At the PET-OMat-S (machine-learned potential) level, Fe5Pt4Co [P4/mmm, No. 123] shows a lowest optical phonon at the zone centre (negative if imaginary) of 45.05 cm⁻¹.